With r²SCAN+rVV10, we obtain for hexafluoroacetylacetone (enol) adsorbed on hydroxylated rutile SnO2(110), with 4.7 terminal OH and 4.7 bridging OH per nm² (adsorbed as the whole molecule, 0.78 per square nanometre) a minimum H-bond length, surface O-H···O (H···acceptor distance) of 1.80 Å and a largest change in oxygen-hydrogen bond length on adsorption of -0.010 Å.